Crystal	Space group	Method	G_VRH [GPa]	Modulus of elasticity (Hill average) [GPa]	c11 [GPa]	c12 [GPa]	c13 [GPa]	c33 [GPa]
Ba3Bi2MnO9	P-3m1	CHGNet 0.3.0 (machine-learned potential)	40.31	107.2	157.6	75.84	79.15	159.8